DFT results

When monoclinic TiMo₂SnS₈ (#12) is calculated with DFT-r2SCAN, the average bond length from Mo to its 6 closest atoms is 2.421 angstrom.